Calculated properties

crystal & theory & remark & result \\
\hline
amorphous Ge$_{43}$Sb$_7$Se$_{50}$ & r2SCAN+rVV10 & a learned potential made the glass & density 4.823 g/cm³; Young's modulus 27.5 GPa; mean coordination 2.98; mean bond length 2.514 Å; formation energy -0.118 eV/atom \\
amorphous B59Al35Zn6 oxide & r2SCAN with HSE06's shift & a learned potential made the glass & calculated Tauc gap 6.54 eV; refractive index at 633 nm 1.577 \\
amorphous P$_{15}$Ge$_{11}$Te$_{39}$Se$_{35}$ & r2SCAN meta-GGA & a learned potential made the glass & static dielectric constant 17.6 \\
amorphous Hf55Al45 oxide & r2SCAN meta-GGA & a learned potential made the glass & static dielectric constant 15.2 \\
amorphous Si57B31Al12 oxynitride with 15% N & r2SCAN meta-GGA & a learned potential made the glass & static dielectric constant 4.61 \\
amorphous Ca67Zr20P13 & r2SCAN meta-GGA & a learned potential made the glass & density 2.354 g/cm³; mean coordination 11.8; mean bond length 3.622 Å; formation energy -0.246 eV/atom \\
amorphous 76Ta$_2$O$_5$-24La$_2$O$_3$ (mol%) & r2SCAN+rVV10 & a learned potential made the glass & density 7.449 g/cm³; Young's modulus 87.1 GPa; mean coordination of the cations 6.27; mean bond length 2.135 Å; formation energy -3.23 eV/atom \\
amorphous Si$_{0.5}$Al$_{0.35}$Ca$_{0.15}$O$_{1.177}$N$_{0.332}$ & r2SCAN+rVV10 & a learned potential made the glass & density 2.815 g/cm³; Young's modulus 121 GPa; mean coordination of the cations 4.51; mean bond length 1.891 Å; formation energy -2.67 eV/atom \\
amorphous 33.6Al$_2$O$_3$-22.7B$_2$O$_3$-29.7ZrO$_2$-14.1SiO$_2$ (mol%) & r2SCAN meta-GGA & a learned potential made the glass & static dielectric constant 8.30 \\
amorphous Ge24Se76 & r2SCAN with HSE06's shift & a learned potential made the glass; this method failed a lab check: Tauc gap, between like materials & calculated Tauc gap 1.88 eV \\
amorphous Ge$_{27}$Te$_{73}$ & r2SCAN with HSE06's shift & a learned potential made the glass; this method failed a lab check: Tauc gap, between like materials & calculated Tauc gap 0.617 eV \\
amorphous Si54Mg40B6 oxide & r2SCAN meta-GGA & a learned potential made the glass & static dielectric constant 6.09 \\
amorphous Hf53Al47 oxide & r2SCAN with HSE06's shift & a learned potential made the glass & calculated Tauc gap 5.82 eV; refractive index at 633 nm 1.919 \\
amorphous Si$_{0.91}$Al$_{0.09}$O$_{1.235}$N$_{0.48}$ & r2SCAN+rVV10 & a learned potential made the glass & density 2.649 g/cm³; Young's modulus 126 GPa; mean coordination of the cations 4.02; mean bond length 1.678 Å; formation energy -2.35 eV/atom \\
amorphous C92Si8 at 3.226 g/cm³ & r2SCAN meta-GGA & a learned potential made the glass & static dielectric constant 10.8 \\
amorphous As$_{44}$Sb$_{13}$Ge$_6$Te$_{37}$ & r2SCAN meta-GGA & a learned potential made the glass & static dielectric constant 30.4 \\
amorphous Ge$_{39}$Si$_{11}$S$_{50}$ & r2SCAN with HSE06's shift & a learned potential made the glass; this method failed a lab check: Tauc gap, between like materials & calculated Tauc gap 1.01 eV \\
amorphous Al$_{0.51}$Si$_{0.49}$O$_{0.819}$N$_{0.618}$ & r2SCAN meta-GGA & a learned potential made the glass & static dielectric constant 7.41 \\
amorphous Si$_{0.94}$B$_{0.06}$O$_{0.08}$N$_{1.26}$ & r2SCAN with HSE06's shift & a learned potential made the glass & calculated Tauc gap 4.36 eV; refractive index at 633 nm 2.005 \\
amorphous Sb$_{25}$Ge$_{13}$Se$_{37}$Te$_{25}$ & r2SCAN+rVV10 & a learned potential made the glass & density 5.164 g/cm³; Young's modulus 18.0 GPa; mean coordination 2.62; mean bond length 2.648 Å; formation energy -0.111 eV/atom \\
amorphous Sb$_{28}$Ge$_{14}$Se$_{58}$ & r2SCAN meta-GGA & a learned potential made the glass & static dielectric constant 20.2 \\
amorphous 88.3SiO$_2$-11.7B$_2$O$_3$ (mol%) & r2SCAN+rVV10 & a learned potential made the glass & density 2.194 g/cm³; Young's modulus 52.7 GPa; mean coordination of the cations 3.77; mean bond length 1.578 Å; formation energy -2.88 eV/atom \\
amorphous 78HfO$_2$-9.9Lu$_2$O$_3$-12.1ZrO$_2$ (mol%) & r2SCAN meta-GGA & a learned potential made the glass & static dielectric constant 19.5 \\
amorphous As$_8$Te$_{60}$S$_{32}$ & r2SCAN with HSE06's shift & a learned potential made the glass & refractive index at 1550 nm 4.205 \\